Calculations on HfS2 (P-3m1) (on the lattice of HfSe2) with hybrid DFT (HSE06) yield a calculated minimum direct energy gap of 2.851 eV.
Calculations on Rb2FCl (Pma2) with HSE06@PBE yield a calculated minimum direct energy gap of 6.216 eV.
With AM05, we obtain for cubic TiPbO3 (Pm-3m) (under 5 GPa) a calculated minimum direct energy gap of 1.638 eV.
With PW91, we obtain for rutile ZnF2 (P4_2/mnm) a calculated minimum direct energy gap of 3.633 eV. In the lab, it shows a band gap of 7.0 eV.